First-principles data

Task: estimate the harmonic transition-state theory on r2SCAN+rVV10//rev-vdW-DF2 result for the reaction Ir(EtCp)(chd)* + O* → Ir(cyclo[CH2CHCHCHCHCH])(EtCp)* + OH* on Ir(111) precovered with 5.0 O per nm² (1.61 nm² cell, chd: 1,3-cyclohexadiene) (remark: the same calculation in rev-vdW-DF2 missed its lab check on clean surfaces' barriers; an adsorbed state may be short-lived; may be too fast, as any rise to the separated fragments isn't counted).
Answer: log10 of the forward rate constant in site⁻¹ s⁻¹ at 200 °C and unit coverages 1.0, log10 of the forward rate constant in site⁻¹ s⁻¹ at 300 °C and unit coverages 3.1 and log10 of the forward rate constant in site⁻¹ s⁻¹ at 400 °C and unit coverages 4.6

Task: estimate the harmonic transition-state theory on r2SCAN+rVV10//rev-vdW-DF2 result for H atom transfer from adsorbed CH₂C to the Al-terminated Ni₂Al₃(101̄1) surface, leaving CHC* (remark: the same calculation in rev-vdW-DF2 missed its lab check on barriers).
Answer: log10 of the forward rate constant in s⁻¹ at 200 °C -3.0, log10 of the forward rate constant in s⁻¹ at 300 °C -0.1, log10 of the forward rate constant in s⁻¹ at 400 °C 1.9 and lg(k_rev/s⁻¹) at 300 °C, site-normalised, unit coverages 4.0

Q: What does harmonic transition-state theory on r2SCAN+rVV10//rev-vdW-DF2 give for WO₂Cl₂* + AlH₂* → AlH₂Cl* + WO₂Cl* on W(110) (remark: the same calculation in rev-vdW-DF2 missed its lab check on barriers; a pose with a barely broken bond is lower; an earlier saddle may be higher)?
A: The log10 of the forward rate constant in site⁻¹ s⁻¹ at 200 °C and unit coverages is 10.3, the log10 of the forward rate constant in site⁻¹ s⁻¹ at 300 °C and unit coverages is 10.6 and the log10 of the forward rate constant in site⁻¹ s⁻¹ at 400 °C and unit coverages is 10.8.

Q: What does harmonic transition-state theory on optB88-vdW//rev-vdW-DF2 give for the reaction Ru(C6H6)(tmm)* → Ru(tmm)* + C6H6* on Ru(0001) precovered with 7.5 CO per nm² (1.59 nm² cell, tmm: trimethylenemethane) (remark: the same calculation in rev-vdW-DF2 missed its lab check on clean surfaces' barriers; DFT didn't follow the whole path; may be too fast, as any rise to the separated fragments isn't counted)?
A: The log10 of the forward rate constant in s⁻¹ at 200 °C is 2.2, the log10 of the forward rate constant in s⁻¹ at 300 °C is 4.0 and the log10 of the forward rate constant in s⁻¹ at 400 °C is 5.3.

Task: estimate the harmonic transition-state theory on RPBE//rev-vdW-DF2 result for AlHI* → AlI* + H* on the Al-terminated D0₂₃ ZrAl₃(110) surface.
Answer: log10 of the forward rate constant in s⁻¹ at 200 °C 11.0, log10 of the forward rate constant in s⁻¹ at 300 °C 11.4, log10 of the forward rate constant in s⁻¹ at 400 °C 11.8 and lg(k_rev/s⁻¹) at 300 °C, site-normalised, unit coverages 11.8

Q: What does harmonic transition-state theory on RPBE//rev-vdW-DF2 give for the surface reaction cyclo[C(CH₂CH₃)CH₂CH₂CH₂CH₂](ads) → cyclo[C(CH₂CH₃)CH₂CH₂CH₂CH](ads) + H(ads) on CoSi₂(110) with mixed Co/Si termination?
A: The log10 of the forward rate constant in s⁻¹ at 200 °C is 8.6, the log10 of the forward rate constant in s⁻¹ at 300 °C is 9.4, the log10 of the forward rate constant in s⁻¹ at 400 °C is 10.0 and the lg(k_rev/s⁻¹) at 300 °C, site-normalised, unit coverages is 8.5.

Task: estimate the harmonic transition-state theory on RPBE//rev-vdW-DF2 result for H loss from adsorbed Ni(CH₂CHCH₂)₂ to give Ni(CH₂CHCH₂)(CH₂CHCH)* and H* on the Al/Ni termination of NiAl(110) after preadsorption of 2.1 CH₂CHCH₂/nm² (lateral cell area: 0.94 nm²) (remark: may be too fast, as any rise to the separated fragments isn't counted; the reactant is unbound in this method, so this means little).
Answer: log10 of the forward rate constant in s⁻¹ at 200 °C 11.1, log10 of the forward rate constant in s⁻¹ at 300 °C 11.6 and log10 of the forward rate constant in s⁻¹ at 400 °C 12.0

Q: What does harmonic transition-state theory on rev-vdW-DF2 give for the surface reaction MoI₄_ads → MoI₃_ads + I_ads on Mo(110) with 10.7 × 10¹⁴ cm⁻² of preadsorbed O (lateral cell area: 1.12 nm²) (remark: this method missed its lab check on clean surfaces' barriers; the layer rearranges into a higher form than its reference, and a lower one may exist; it may split as it lands; the layer has a lower arrangement that the search missed; the saddle has no imaginary mode on a rigid slab; may be too fast, as any rise to the separated fragments isn't counted)?
A: The log10 of the forward rate constant in s⁻¹ at 200 °C is 3.0, the log10 of the forward rate constant in s⁻¹ at 300 °C is 4.7 and the log10 of the forward rate constant in s⁻¹ at 400 °C is 5.9.

Q: What does harmonic transition-state theory on RPBE//rev-vdW-DF2 give for the reaction Cu(C2H4)* → Cu* + C2H4* on Al/Cu-terminated η2-CuAl(001) (axes b < c < a)?
A: The log10 of the forward rate constant in s⁻¹ at 200 °C is 6.4, the log10 of the forward rate constant in s⁻¹ at 300 °C is 7.5, the log10 of the forward rate constant in s⁻¹ at 400 °C is 8.2 and the lg(k_rev/s⁻¹) at 300 °C, site-normalised, unit coverages is 5.9.

Task: estimate the harmonic transition-state theory on rev-vdW-DF2 result for the reaction Rh(acac)3* → Rh(acac)2* + acac* on Rh(100) (acac: acetylacetonate) (remark: this method missed its lab check on barriers; DFT didn't follow the whole path).
Answer: log10 of the forward rate constant in s⁻¹ at 200 °C 6.5, log10 of the forward rate constant in s⁻¹ at 300 °C 7.6, log10 of the forward rate constant in s⁻¹ at 400 °C 8.4, lg(k_rev/s⁻¹) at 300 °C, site-normalised, unit coverages -7.9 and log₁₀ of the surface reaction probability per collision from the gas phase at 300 °C 0.0

Task: estimate the harmonic transition-state theory on rev-vdW-DF2 result for the elementary step Ti(NH)I₃* + H* → Ti(NH)I₂* + HI* on N/Ti-terminated TiN(100) (remark: this method missed its lab check on barriers; the path's real top is probably higher; only an estimate, as no saddle converged).
Answer: log10 of the forward rate constant in site⁻¹ s⁻¹ at 300 °C and unit coverages -0.4

Task: estimate the harmonic transition-state theory on r2SCAN+rVV10//rev-vdW-DF2 result for the reaction Al(CH3CH(CH2)CH3)3* → Al(CH3CH(CH2)CH3)2* + CH3CH(CH2)CH3* on Al-terminated RuAl(100) precovered with 1.9 (EtCp) per nm² (lateral cell area: 1.61 nm²) (remark: the same calculation in rev-vdW-DF2 missed its lab check on clean surfaces' barriers; the layer rearranges into a lower form than its reference; counts from the reactant's rearranged layer; the top may be too high, as its layer is in a higher form than the reactant's; the search may have missed a lower arrangement of the layer; may be too fast, as any rise to the separated fragments isn't counted).
Answer: log10 of the forward rate constant in s⁻¹ at 200 °C -0.6, log10 of the forward rate constant in s⁻¹ at 300 °C 1.4 and log10 of the forward rate constant in s⁻¹ at 400 °C 2.9